MoWGe₂Si₂ [Cmmm]
functional: DFT-PBE
formation enthalpy: -0.19 eV per atom

C54 TiSi₂, (001) slab, 12.8-Å-thick slab
functional: DFT-PBE
DOS within ~0.2 eV of EF: 0.579 states/eV per atom

RhRu₁₁ [Amm2], neutral missing Ru atom (site 7 of 8), cell size N_atoms = 36
functional: r2SCAN+D3(BJ)-ATM
DOS within ~0.4 eV of EF: 0.858 states/eV per atom

D022 Al₃Ti [I4/mmm], Hg on the Al site (site 2 of 2), 1 of 27 replaced
functional: DFT-PBEsol
a-axis lattice constant: 3.831 angstrom
unit cell dimension c: 8.583 angstrom
mean dopant-site bond length (CN = 12): 2.848 angstrom
relative change in volume per atom: 0.894 %